Simulation summary

r²SCAN+rVV10 predicts that the (010) surface of BSBr (Pca21) has an ionization potential of 6.74 eV.